{"compound": "Tl2Se2S", "space_group": "Cmc21", "system": "(111) surface", "method": "r2SCAN+rVV10", "remark": "perhaps lowered by a distortion", "surface energy γ [J m-2]": 0.3}
{"compound": "Co2Ge2Th(105) surface", "space_group": "I4/mmm, no. 139", "method": "r²SCAN", "surface energy γ [J m-2]": 1.4}